RPBE predicts that ZrSi [P63/mmc] has a calculated band gap of 0.00 eV. When ZrSi (phase not stated) is measured, the band gap is 0 eV (metallic, no gap). GGA-PBEsol predicts that the ordered Cd₀.₆Zn₀.₄S (010) surface [#8] (7.9 Å film) has an ionization potential of 6.00 eV. optB88-vdW predicts that NaSi₂N₃ [#36] has a formation energy of -1.31 eV per atom. GGA-PBEsol gives neutral Cu(Pt) in PtCuAl₂ [#123] (32-atom cell) a mean outward shift of the defect site's first shell of neighbours of -0.018 Å and a largest shift of a host atom of 0.066 Å. GGA-PBEsol gives the CrCdSTe (11-20) surface [#156] (5.7 Å film) a calculated band gap of 0.00 eV. PET-OMAD-S (machine-learned potential) predicts that the niobium diantimonide (010) surface [#12] (7.2 Å film) has a surface energy of 1.34 J/m². GGA-PBEsol predicts that a (0001) film of Pb (about 15 Å thick) has a work function of 3.63 eV. GGA-PBE predicts that the SrCo₂Ge₂ (101) surface [#139] (7.5 Å film) has a work function of 3.98 eV. GGA-PBE gives the VMoO₂ (10-10) surface [#164] (7.1 Å film) (remark: doubtful: the cells may differ in a second way, such as a distortion that only some of them made, so their differences needn't come from the stated change) a work function of 3.95 eV. r²SCAN gives the ordered AgTiSi₀.₅Ge₀.₅ (100) surface [#31] (3.8 Å film) a mean distance to the nearest neighbour of 2.594 Å, a distance between the film's outermost nuclei of 3.116 Å and a shortest distance between two atoms of 2.551 Å. MACE-MPA-0 (machine-learned potential) predicts that CdPdO₂ [#53] has a formation energy of -0.85 eV per atom. r²SCAN gives neutral V(Sb) in aluminum antimonide [#216] (32-atom cell) (remark: doubtful) a net spin moment of the cell of 1 μB.